Computed values

Crystal & Symmetry & Case & Method & Remark & Result \\
\hline
Hf6CoPt2 & Amm2 & - & r2SCAN & - & mean Bader charge (Hf) 1.13 e; mean Bader charge (Co) -2.11 e; mean Bader charge (Pt) -2.35 e \\
Cs3RbK4Br8 & R-3m & - & r2SCAN+rVV10 & - & hole mass (in the ab plane) 3.9 m_e; hole mass (along c) 3.7 m_e \\
C8H14MgN4O8 & P2_1/c & - & r2SCAN+rVV10 & - & electrons per atom (filled shells, H 1s) 0.5; band centre from the valence band top (filled shells, H 1s) -6.91 eV \\
RhPt3 & Pm-3m & - & r2SCAN & - & theoretical band gap 0.00 eV \\
KNaFe2Cl8 & C2/m & - & r2SCAN+U+rVV10 & - & formation energy -1.42 eV/atom \\
NaCdVO4 & Cmcm & - & r2SCAN & - & formation energy -2.13 eV/atom \\
La2Au3InAl4 & P-4m2 & - & r2SCAN & metallic, and in good metals electrons carry most of the heat & bulk over shear modulus 2.03; longitudinal sound speed 4.31 km/s; transverse sound speed 2.35 km/s; mean sound speed 2.62 km/s; Debye temperature 282 K; minimum lattice thermal conductivity 0.65 W/(m K) \\
Rb2NpPu2Se6 & C2/m & 237Np Mössbauer spectrum & r2SCAN+rVV10 & - & isomer shift against NpAl2 (Np) 2 mm/s \\
Sr2FeSnO6 & P4/mmm & - & r2SCAN+U & - & mean Bader charge (Sr) 1.64 e; mean Bader charge (Fe) 1.97 e; mean Bader charge (Sn) 2.64 e; mean Bader charge (O) -1.31 e \\
Sc3AgC & Pm-3m & - & r2SCAN & - & volume 18.4 Å³/atom \\
La2Au2In & P4/mbm & - & r2SCAN & - & unscreened plasma energy of free electrons 3.74 eV; least unscreened plasma energy over polarisations 3.29 eV; lowest plasmon 11.04 eV; plasmonic quality −ε1/ε2 at 633 nm 0.31; sunlight absorbed by an opaque piece 41 %; daylight through a 10 nm film 33 % \\
NiPt2B & Pnma & - & r2SCAN & - & mean Bader charge (Ni) 0.33 e; mean Bader charge (Pt) -0.32 e; mean Bader charge (B) 0.32 e \\